First-principles data

[HSE06 (relaxed in HSE06) + transition-state theory with r²SCAN prefactors] Cl at an interstitial site in a-Ga₂O₃, average over sites (remark: a learned potential made the glass; not checked against measurements; a lower hop is often missed; one hop doesn't show how mobile it is): log10 of the lowest-barrier hop rate per second, charge -1, Cl moving to another site, at 100 °C = -11.3, log10 of the lowest-barrier hop rate per second, charge -1, Cl moving to another site, at 250 °C = -4.3, log10 of the lowest-barrier hop rate per second, charge -1, Cl moving to another site, at 400 °C = -0.5
[r²SCAN+rVV10] clean Si(001)-2×1 with rebonded SB steps, reaction C2H2(g) → C2H2* (addition to dangling bonds; one C atom bonds to each site) at two neighbouring rebonded atoms at a step's foot (bare Si and bare Si), 4.73 nm² cell (remark: the saddle may be that of another motion; the steps were kept buckled, though a level form with spins is lower in some methods): zero-point vibrational contribution to the energy of the activated complex, relative to the separated reactants = 0.01 eV
[PBEsol on r²SCAN geometries] MoP (P6̄m2), Zn impurity, Δμ_i ≤ 0 and vacancy E_f ≥ 0 as the only bounds on the rich limits, no limits from other compounds (remark: the same calculation in r2SCAN missed its lab check; this route is in doubt): Q (V_Mo mechanism, equilibrium, Mo-rich, from the most stable site) = 8.38 eV, P-rich equilibrium activation enthalpy of diffusion via V_Mo, with its most stable site as the zero of energy = 4.64 eV
[DFT (r2SCAN)] amorphous In-Ga-O with In:Ga = 1:5, O atom (bonded to 1 In and 2 Ga; 3.19 Å from the defect) at interstitial H (charge -1; as H on metal; nearest metals Ga at 1.5 Å, In at 2.5 Å, Ga at 2.8 Å, Ga at 2.9 Å and Ga at 3.2 Å) (remark: such values missed their lab check; a learned potential made the glass; usually not the lowest form at this charge): ¹⁷O quadrupolar coupling constant C_Q = 5.23 MHz, quadrupole asymmetry parameter η = 0.28
[hybrid DFT (HSE06)] wurtzite GaN (P63mc), Fe on Ga's site next to interstitial N, charge +1, spin 5/2, about C1 symmetry, nucleus: Ga with 4 N at 1.94 to 1.95 Å, 3.16 Å from the atom with the most spin (remark: a state with opposed spins is lower; not HSE06's ground state; the isotropic part lacks core polarization): smallest-magnitude principal value of the ⁶⁹Ga hyperfine tensor = 5.01 MHz, gallium-69 hyperfine parameter along the principal axis of second-strongest coupling = 5.52 MHz, largest-magnitude principal value of the ⁶⁹Ga hyperfine tensor = 8.08 MHz
[rev-vdW-DF2] CH₃-precovered Ru(0001) (5.9 CH₃ per nm²) with adsorbed SiH(CH₃)₃, periodic surface cell of 1.02 square nanometres (remark: an adsorbed state may be short-lived): q_ads (Bader) = 0.04 e, change in surface work function after adsorption = -0.18 eV, highest harmonic vibrational frequency of the adsorbate = 3035 cm⁻¹
[PBEsol ΔSCF on r²SCAN+rVV10 geometries] bare Co(0001) surface, O atom (bonded to C, and to 3 Co of the surface) of intact adsorbed acetone, θ = 1.19 nm⁻²: O 1s binding energy (referenced to the Fermi level, calibrated to one measured line) = 531.66 eV
[RPBE on r²SCAN geometries] ZrC (Fm3̄m), Sc diffusion by exchange with a vacancy, Zr sublattice, paired with V_Zr, rich limits at the elemental references or the onset of spontaneous vacancy formation, other compounds not considered (remark: the same calculation in r2SCAN missed its lab check; a lower path may be missing; diffusion in real samples may be far faster): Q with thermal equilibrium vacancies (Zr-rich limit) = 10.97 eV, Q with thermal equilibrium vacancies (C-rich limit) = 10.10 eV
[optB88-vdW//rev-vdW-DF2] CHCHCC(O)CH₂CH₂CC + O → CCHCC(O)CH₂CH₂CC + OH reaction with all species adsorbed on Ir(100) (remark: the same calculation in rev-vdW-DF2 missed its lab check): ΔE‡ from the separately adsorbed reactants = 1.02 eV
[HSE06 ΔSCF on r²SCAN+rVV10 geometries] F-terminated amorphous HfO₂ (6.7 F nm⁻²), Si atom (bonded to 2 N and 2 C) of intact adsorbed SiMe2(NMe2)2, θ = 0.84 nm⁻² (remark: its lab check passed, but had no case like this; one small patch, and a learned potential made the glass; the surface is metastable, as it has a lower form): Si 2p3/2 core ionization energy (relative to the vacuum level of the surface with no adsorbate, calibrated using one experimental peak) = 107.57 eV
[DFT (r2SCAN)] amorphous In-Zn-O with In:Zn = 2:1, In atom (bonded to 5 O at 2.07 to 2.50 Å), quenched structure 7, no defects (remark: such values missed their lab check, which had only other elements; a learned potential made the glass): ¹¹⁵In nuclear quadrupole coupling constant (C_Q) = 196 MHz, quadrupole asymmetry parameter η = 0.14
[DFT (LDA)] layered hexagonal (held flat) AlN with Zn on 16.7% of the cation sites and Ti on 16.7% of the cation sites, clamped to the wurtzite phase's (0001) plane at +3% biaxial strain, one quasi-random Al32Zn8Ti8N48 cell (remark: the same calculation in HSE06 missed its lab check): calculated band gap (counting any defect levels) = 0.1 eV